DFT results

At the DFT (r2SCAN) level, Cd substituting for In in ScZr9In2 (space group P4/mmm) (1 in 8) shows an a-axis lattice constant of 4.487 Å, a cell parameter along the c axis of 13.53 Å, an average distance from the dopant site to its 12 nearest neighbors of 3.172 Å and an atomic volume change ΔΩ/Ω0 of -0.111 %.

At the rVV10 level, the N_S defect (site 2 of 3) in Pt4S3Se4Te (space group P1) (substitution level 1/6) shows a ΔE_sub of 3.5 eV.

At the hybrid DFT (HSE06) level, FePd3 (space group P63/mmc) shows a mean density of states in a window of roughly ±0.4 eV centred on EF of 0.365 states/eV per atom, an electron spin polarization in an energy window around EF of -36.61 % and a maximum local spin moment of 3.796 μ_B. Experimentally, FePd3 (Cu3Au type, Pm-3m) has an ordered moment of 2.7 μB (for Fe).

According to DFT-PBEsol, the neutral V_Ag defect (next to 2 Ag and 11 Co) in Ag2NiCo5 (space group Cm) (periodic cell with 24 atoms) has a mean density of states in a window of roughly ±0.4 eV centred on EF of 1.096 states/eV per atom, an electron spin polarization in an energy window around EF of -68.54 %, a net magnetic moment of the simulation cell (spin only) of 26.86 μ_B and a maximum local spin moment of 1.756 μ_B.

According to DFT-PBEsol, the (10-10) surface of HfNi3Zn2 (space group P-3m1) (3.6 Å film) has a surface energy σ of 2.0 J/m².

According to DFT (r2SCAN), a neutral O vacancy (site 2 of 2) in CuNi2GeO6 (space group R3) (40-atom cell, from the pure elements) (remark: doubtful) has a defect formation energy of 1.9 eV.

At the hybrid DFT (HSE06) level, Cl substituting for Se (next to 3 Cd and 1 Hg) in Cd3HgSe2Te2 (space group Pm) (1 in 8) shows a calculated maximum gap around the Fermi energy of 0.502 eV and a calculated HOMO-LUMO gap of 0.000 eV.

According to HISS, a (11-20)-oriented surface of InYSe2 (space group R3m) (8.1 Å slab) has a VBM depth below vacuum of 5.0 eV.

At the DFT (LDA) level, Br substituting for S (site 5 of 5) in Zr4S5SeTe2 (space group Pm) (1 in 15) (remark: doubtful: it includes the strain energy of another functional's geometry) shows a ΔE_sub of -0.2 eV.

At the hybrid DFT (HSE06) level, the Cl_Se defect (site 1 of 2) in CuBSe2 (space group Pna21) (substitution level 1/16) shows a calculated maximum gap around the Fermi energy of 0.887 eV, a calculated HOMO-LUMO gap of 0.738 eV, a net magnetic moment of the simulation cell (spin only) of 1 μ_B and a maximum local spin moment of 0.167 μ_B.

According to hybrid DFT (HSE06), a (001)-oriented surface of Ti3Sc (space group Pmmn) (20.9 Å slab) has a calculated band gap of 0.0 eV.

According to r2SCAN+SOC, the neutral V_Se defect in YLaSeS (space group R3m) (periodic cell with 28 atoms) has a mean density of states in a window of roughly ±0.4 eV centred on EF of 0.478 states/eV per atom.